Calculated properties

r²SCAN+U gives MgV2O2F6 (P1) an elastic shear modulus of 26.2 GPa, a Young's modulus (Y) of 63.6 GPa, a Poisson ratio of 0.21, a density of 3.01 g/cc, a K of 35.9 GPa and a universal anisotropy index A^U of 0.99. r2SCAN meta-GGA predicts that Sc₃Mn₂Ga₆ (Pnma) has an elastic shear modulus of 55.0 GPa, a Young's modulus (Y) of 136 GPa, a Poisson ratio of 0.24, a density of 5.96 g/cc, a K of 86.1 GPa and a universal anisotropy index A^U of 0.14. r2SCAN meta-GGA predicts that Na₄Ga₃Ge₃O₁₂I (P4̄3n) has an elastic shear modulus of 20.3 GPa, a Young's modulus (Y) of 54.5 GPa, a Poisson ratio of 0.34, a density of 3.50 g/cc, a K of 57.7 GPa and a universal anisotropy index A^U of 0.52. r2SCAN meta-GGA predicts that RhPdZn₂ (P4/mmm) has an elastic shear modulus of 76.1 GPa, a Young's modulus (Y) of 200 GPa, a Poisson ratio of 0.31, a density of 10.4 g/cc, a K of 180 GPa and a universal anisotropy index A^U of 0.54. r²SCAN+rVV10 predicts that In2Ta3Te6 (R32) has an elastic shear modulus of 29.3 GPa, a Young's modulus (Y) of 71.6 GPa, a Poisson ratio of 0.22, a density of 8.24 g/cc, a K of 42.1 GPa and a universal anisotropy index A^U of 0.36. r2SCAN meta-GGA predicts that ZrPt₂Zn₂ (P2₁/m) has an elastic shear modulus of 45.1 GPa, a Young's modulus (Y) of 124 GPa, a Poisson ratio of 0.38, a density of 12.8 g/cc, a K of 170 GPa and a universal anisotropy index A^U of 1.0. r2SCAN meta-GGA predicts that Ti₃NbFe₂ (P4/mmm) has an elastic shear modulus of 67.1 GPa, a Young's modulus (Y) of 169 GPa, a Poisson ratio of 0.26, a density of 6.62 g/cc, a K of 118 GPa and a universal anisotropy index A^U of 0.26. r²SCAN+rVV10 predicts that Ta₂PtSe₆ (C2/m) has an elastic shear modulus of 21.3 GPa, a Young's modulus (Y) of 54.8 GPa, a Poisson ratio of 0.29, a density of 8.53 g/cc, a K of 33.2 GPa and a universal anisotropy index A^U of 4.7. r2SCAN meta-GGA gives PrTl3 (Pm-3m) an elastic shear modulus of 21.0 GPa, a Young's modulus (Y) of 55.6 GPa, a Poisson ratio of 0.32, a density of 11.2 g/cc, a K of 52.3 GPa and a universal anisotropy index A^U of 0.12. r2SCAN meta-GGA predicts that Ta2Ni3Se8 (Pbam) has an elastic shear modulus of 24.9 GPa, a Young's modulus (Y) of 59.5 GPa, a Poisson ratio of 0.19, a density of 6.92 g/cc, a K of 27.6 GPa and a universal anisotropy index A^U of 1.6. r²SCAN+U predicts that LaMo₃(BO₃)₄ (R32) has an elastic shear modulus of 44.3 GPa, a Young's modulus (Y) of 122 GPa, a Poisson ratio of 0.38, a density of 4.86 g/cc, a K of 156 GPa and a universal anisotropy index A^U of 4.5. r2SCAN meta-GGA predicts that ScNi₅Ga₇ (Imm2) has an elastic shear modulus of 71.0 GPa, a Young's modulus (Y) of 183 GPa, a Poisson ratio of 0.29, a density of 7.86 g/cc, a K of 142 GPa and a universal anisotropy index A^U of 0.11. r2SCAN meta-GGA predicts that Mg3Pd4Sn (I4/mmm) has an elastic shear modulus of 34.4 GPa, a Young's modulus (Y) of 93.6 GPa, a Poisson ratio of 0.36, a density of 7.88 g/cc, a K of 113 GPa and a universal anisotropy index A^U of 4.4. r2SCAN meta-GGA predicts that Ti₄AlC₂S (P6̄m2) has an elastic shear modulus of 133 GPa, a Young's modulus (Y) of 314 GPa, a Poisson ratio of 0.18, a density of 4.32 g/cc, a K of 162 GPa and a universal anisotropy index A^U of 0.01. r²SCAN+rVV10 gives BaSrRh₂Ge₂ (P4mm) an elastic shear modulus of 24.3 GPa, a Young's modulus (Y) of 58.7 GPa, a Poisson ratio of 0.21, a density of 6.00 g/cc, a K of 23.7 GPa and a universal anisotropy index A^U of 3.5. r2SCAN meta-GGA gives Ta4Nb4V (I4/mmm) an elastic shear modulus of 50.1 GPa, a Young's modulus (Y) of 138 GPa, a Poisson ratio of 0.37, a density of 12 g/cc, a K of 179 GPa and a universal anisotropy index A^U of 0.05. r²SCAN+rVV10 gives TlRe₃S₄Cl₂ (P1̄) an elastic shear modulus of 15.9 GPa, a Young's modulus (Y) of 39.7 GPa, a Poisson ratio of 0.25, a density of 7.12 g/cc, a K of 22.9 GPa and a universal anisotropy index A^U of 2.0. r²SCAN+rVV10 predicts that C₁₃H₆O₄S₅ (Cm) has an elastic shear modulus of 5.8 GPa, a Young's modulus (Y) of 15.0 GPa, a Poisson ratio of 0.30, a density of 1.77 g/cc, a K of 11.7 GPa and a universal anisotropy index A^U of 5.3. r2SCAN meta-GGA predicts that TbAl₂Si₂ (P3̄m1) has an elastic shear modulus of 46.9 GPa, a Young's modulus (Y) of 119 GPa, a Poisson ratio of 0.27, a density of 4.46 g/cc, a K of 84.3 GPa and a universal anisotropy index A^U of 0.61. r2SCAN meta-GGA gives HfPtCu (Cmcm) an elastic shear modulus of 68.1 GPa, a Young's modulus (Y) of 182 GPa, a Poisson ratio of 0.33, a density of 14.7 g/cc, a K of 183 GPa and a universal anisotropy index A^U of 0.14. r2SCAN meta-GGA predicts that LaYIrZn (F4̄3m) has an elastic shear modulus of 28.0 GPa, a Young's modulus (Y) of 75.9 GPa, a Poisson ratio of 0.36, a density of 8.88 g/cc, a K of 88.5 GPa and a universal anisotropy index A^U of 0.10. r²SCAN+rVV10 predicts that Ca₄SbNTe (Cmcm) has an elastic shear modulus of 34.8 GPa, a Young's modulus (Y) of 85.5 GPa, a Poisson ratio of 0.23, a density of 3.90 g/cc, a K of 52.1 GPa and a universal anisotropy index A^U of 0.35. r2SCAN meta-GGA gives Zr₂Ni₉Zn (P4/mmm) an elastic shear modulus of 84.6 GPa, a Young's modulus (Y) of 221 GPa, a Poisson ratio of 0.30, a density of 8.79 g/cc, a K of 188 GPa and a universal anisotropy index A^U of 0.51. r²SCAN+U gives ZnVF₆ (P1̄) an elastic shear modulus of 26.3 GPa, a Young's modulus (Y) of 59.6 GPa, a Poisson ratio of 0.13, a density of 3.88 g/cc, a K of 22.4 GPa and a universal anisotropy index A^U of 2.3.